ordered NbS<sub>0.5</sub>Se<sub>0.5</sub>Te (P3m1), P3m1 order with 31% unlike pairs by PBEsol+DMFT → largest long-lived d-shell local moment in the paramagnetic state 0.307 μB, max. instantaneous d moment 1.736 μB, quasi-particle mass in units of the bare band mass 1.189
C<sub>10</sub>H<sub>8</sub>As<sub>3</sub>O<sub>6</sub>V (C2) by rev-vdW-DF2 → calculated minimum direct energy gap 1.728 eV
Al<sub>2</sub>CuNSe<sub>2</sub> (I-4m2) by DFT-HSE06 (remark: doubtful: it includes the strain energy of another functional's geometry) → heat of formation -0.81 eV/atom
Mg4Pt2PdZn (R-3m) by DFT-r2SCAN → incompressibility 105 GPa